ordered InTe0.25Se0.25S0.5 in Cm, monoclinic by r2SCAN+rVV10 -> theoretical Eg (direct) 0.871 eV
BaZrTe6 in Amm2, orthorhombic, isolated sheet, 2 layers by PBE+D3(BJ) -> average nearest-neighbour interatomic distance 3.089 Å, thickness between the outermost atoms 22.54 Å, average spacing between adjacent layers 13.01 Å
ordered Na2FeZn0.5Cd0.5As2 in I-42m, tetragonal by PBE (remark: not the ground state) -> mean density of states in a window of roughly ±0.4 eV centred on EF 0.617 states/eV per atom, spin polarization near the Fermi level -63.08 %, maximum local spin moment 2.707 μ_B
wurtzite AlSb in P63mc, (11-20) surface, 10.9 Å film by LDA -> E_vac − E_VBM 5.17 eV [expt.: AlSb (phase not stated): ionisation energy = 5.22 eV (photothreshold)]
LaTiSi2 in Pmn21, (100) surface, 7.5 Å film by PBEsol -> average nearest-neighbour interatomic distance 2.581 Å, film thickness (nucleus to nucleus) 5.977 Å, min. internuclear distance 2.385 Å
ordered Ge0.6Si0.4 in Cm, monoclinic, Sb on the Ge site (Sb_Ge) (site 6 of 6), 1 in 18 by PBEsol -> lattice parameter a 6.907 Å, unit-cell parameter b 3.977 Å, c 16.27 Å, avg. dopant–NN distance (4 neighbors) 2.588 Å, atomic volume change ΔΩ/Ω0 1.886 %
Na2VBiO6 in R3 by AM05 -> CBM effective mass 0.57 m_e
B2 SrCd, Zr on the Sr site (Zr_Sr), 3.7% Zr by r2SCAN -> lattice parameter a 4.013 Å, avg. dopant–NN distance (8 neighbors) 3.120 Å, atomic volume change ΔΩ/Ω0 -2.056 %
GeZrO4(100) slab in Cmmm, orthorhombic, 9.9 Å film by PBEsol -> E_vac − E_CBM 7.05 eV
ordered CaTe0.75Se0.25 in Pm-3m, cubic, Bi on the Ca site (Bi_Ca) (next to 2 Se and 4 Te), 25% Bi by PBE+D3 (remark: doubtful) -> total spin magnetic moment of the cell 0.361 μ_B, maximum local spin moment 0.151 μ_B
VPtNi(001) slab in C2/c, monoclinic, 10.7 Å film by PET-OMat-S (machine-learned potential) -> surface energy σ 2.05 J/m²
WGeSi(100) slab in I4mm, tetragonal, 4.9 Å film by revPBE -> mean density of states in a window of roughly ±0.2 eV centred on EF 0.491 states/eV per atom
ordered LaNiGa1.5Al0.5 in Cmmm, orthorhombic by MACE-MPA-0 (machine-learned potential) -> G_VRH 40.77 GPa, Young's modulus (Voigt–Reuss–Hill average) 103.6 GPa
MoAl2 in P4/mmm, tetragonal, under +0.75% of biaxial strain in the (001) plane by PBE -> lattice parameter a 4.598 Å, c 2.751 Å
ScGe2SbTe5 in P3m1, trigonal, neutral vacancy on the Sc sublattice (V_Sc), 36-atom cell, from the pure elements by rev-vdW-DF2 -> formation energy E_f 4.28 eV
ordered Ga0.5Al0.5Sb(100) slab in P-4m2, tetragonal, 19.6 Å film by HSE06@PBE -> theoretical Eg (direct) 1.304 eV